Simulation summary

r2SCAN gives orthorhombic CaAgAu2 (space group Cmcm) a density of states at the Fermi level of 0.29 per eV per atom.

r2SCAN predicts that monoclinic BaWTeO5F2 (space group P2_1/c) has an elastic modulus c11 of 53.3 GPa, an elastic modulus c12 of 29.4 GPa, an elastic modulus c13 of 30.0 GPa, an elastic modulus c22 of 50.3 GPa, an elastic modulus c23 of 44.6 GPa and an elastic modulus c33 of 123 GPa.

r2SCAN gives LaHfO2N (space group I212121) an electron density-of-states effective mass of 0.86 m_e, an effective DOS Nc (T = 300 K) of 2e+19 cm⁻³, a CB1–CB2 separation of 0.43 eV, a hole effective mass of 1.3 m_e, a m*_DOS,h of 1.7 m_e and a Nv at 300 K of 5.4e+19 cm⁻³.

r2SCAN gives tetragonal CaMgIn6 (space group P4/mmm) a bare Drude plasma energy of 7.50 eV, a minimum unscreened plasma energy over polarizations of 7.38 eV, a first (lowest) plasmon energy of 11.48 eV, a localized surface plasmon resonance quality factor −ε1/ε2 at 633 nm of 2.1, a solar absorptance of an opaque sample of 14 % and a visible light transmittance of a 10 nm film of 20 %.

r²SCAN+U+rVV10 gives triclinic CsRbCo2Cl8 (space group P-1) an electron density-of-states effective mass of 14 m_e, an effective DOS Nc (T = 300 K) of 1.3e+21 cm⁻³, an energy difference from the first conduction band to the next with the same spin of 0.00 eV, a hole effective mass of 8.0 m_e, a m*_DOS,h of 8.8 m_e and a Nv at 300 K of 6.6e+20 cm⁻³.

r2SCAN gives hexagonal ScRhGa (space group P-62m) a Sc 3d PDOS at EF (states/eV/Sc atom) of 0.66, a Rh 4d PDOS at EF (states/eV/Rh atom) of 0.38, a Ga 4s PDOS at EF (states/eV/Ga atom) of 0.036 and a Ga 4p PDOS at EF (states/eV/Ga atom) of 0.55.

r²SCAN+U predicts that Cs3NpCl6 (space group C2/m) has an average Bader volume of Cs of 40.6 Å3, an average Bader volume of Np of 21.1 Å3 and an average Bader volume of Cl of 38.5 Å3.

r2SCAN predicts that rhombohedral Cs2KIn3F12 (space group R-3m) has an In 5p PDOS per atom integrated over occupied states of 0.5, an occupied In 5p band center relative to the valence band maximum of -2.43 eV, a F 2p PDOS per atom integrated over occupied states of 5.7 and an occupied F 2p band center relative to the valence band maximum of -1.15 eV.

r²SCAN+rVV10 shifted to the HSE06 gap predicts that C9H6O2 (space group P-1) has a long-wavelength index of refraction of 1.85, an optical dielectric constant of 3.42, an optical constant n at 589 nm of 1.92, a birefringence in the long-wavelength limit of 0.612, a refractive-index anisotropy at 589 nm of 0.704 and a νd of 15.

r2SCAN predicts that hexagonal MnNi3 (space group P6_3/mmc) has a ħω_p of 5.38 eV, a Fermi velocity vF (rms) of 4.37 ×10⁵ m/s, a ρ0λ product of 9.33 ×10⁻¹⁶ Ω m², a minimum plasma energy ħω_p of 5.33 eV, a maximum plasma frequency of 5.48 eV and a product of bulk resistivity and mean free path (ρ0λ) along the optimal axis of 8.12 ×10⁻¹⁶ Ω m².

r²SCAN shifted to the HSE06 gap predicts that K3Li(SeO4)2 (space group P-3m1) has an energy at which direct absorption first reaches 1 per micrometre of 6.79 eV, a calculated onset energy in excess of the band gap Eg of 0.81 eV, an energy at which direct absorption first reaches 10 per micrometre of 7.07 eV, a 589 nm absorption coefficient due to k-conserving transitions of 0.00 per μm and a theoretical maximum power conversion efficiency of a 0.5 μm thick solar cell from direct absorption of 0.0 %.

r²SCAN+rVV10 predicts that orthorhombic CaLaSb4 (space group Cmmm) has a real part of the dielectric function at 633 nm of -3.2 and an Im(ε) at 633 nm of 8.6.

r2SCAN gives YbIrIn5 (space group P4/mmm) a ρλ along the worst axis of 22.0 ×10⁻¹⁶ Ω m².

r2SCAN predicts that orthorhombic MoNiIr2 (space group Pmmn) has a Mo 4d PDOS per atom integrated over occupied states of 5.2, a centre of gravity of the occupied Mo 4d states with respect to the Fermi energy of -3.54 eV, a Ni 3d PDOS per atom integrated over occupied states of 8.8, a centre of gravity of the occupied Ni 3d states with respect to the Fermi energy of -2.13 eV, an Ir 5d PDOS per atom integrated over occupied states of 7.9 and a centre of gravity of the occupied Ir 5d states with respect to the Fermi energy of -3.72 eV.

r2SCAN predicts that orthorhombic Ti2Co3Pt3 (space group Pmmm) has a shortest Ti–Co bond length of 2.60 Å and a shortest Co–Pt bond length of 2.62 Å.

r2SCAN gives orthorhombic Nb4Al (space group Fmmm) a bare Drude plasma energy of 6.09 eV, a minimum unscreened plasma energy over polarizations of 3.84 eV, a first (lowest) plasmon energy of 20.37 eV, a localized surface plasmon resonance quality factor −ε1/ε2 at 633 nm of 0.20, a solar absorptance of an opaque sample of 33 % and a visible light transmittance of a 10 nm film of 19 %.

r2SCAN gives Ti4CuAu (space group P4/mmm) a shear modulus of 58.9 GPa, an E of 155 GPa, a Poisson's ratio of 0.32, a density of 7.78 g cm⁻³, a bulk modulus B of 140 GPa and a universal elastic anisotropy index of 1.5.

r²SCAN+U gives triclinic Gd5Mo2O12 (space group P1) an elastic modulus c11 of 203 GPa, an elastic modulus c12 of 91.3 GPa, an elastic modulus c13 of 115 GPa, an elastic modulus c22 of 278 GPa, an elastic modulus c23 of 123 GPa and an elastic modulus c33 of 257 GPa.

r2SCAN predicts that rhombohedral Sc3Zn7Al2 (space group R-3m) has an average QTAIM charge of Sc of 1.45 e, an average QTAIM charge of Zn of -0.75 e and an average QTAIM charge of Al of 0.46 e.

r2SCAN gives orthorhombic MnFe5Co6 (space group Immm) an average QTAIM charge of Mn of 0.46 e, an average QTAIM charge of Fe of 0.27 e and an average QTAIM charge of Co of -0.30 e.

r2SCAN predicts that cubic Rh6Zn2B (space group Fm-3m) has a reflectance (λ = 450 nm) of 56 %, a reflectance (λ = 550 nm) of 66 %, a reflectance (λ = 633 nm) of 73 % and a reflectance (λ = 650 nm) of 74 %.

r²SCAN+rVV10 predicts that orthorhombic Tl4I3F (space group Immm) has an electron band mass of 0.28 m_e.

r2SCAN gives rhombohedral SrAl3(BO3)4 (space group R32) a shear modulus of 80.8 GPa, an E of 210 GPa, a Poisson's ratio of 0.30, a density of 3.58 g cm⁻³, a bulk modulus B of 167 GPa and a universal elastic anisotropy index of 0.61.

r2SCAN gives tetragonal FeCoAl2 (space group P4/mmm) an imaginary part of the interband dielectric function at 0.5 eV of 16, an imaginary part of the interband dielectric function at 0.75 eV of 18, an imaginary part of the interband dielectric function at 1 eV of 26, an imaginary part of the interband dielectric function at 1.25 eV of 36, an imaginary part of the interband dielectric function at 1.5 eV of 30 and an imaginary part of the interband dielectric function at 2 eV of 21.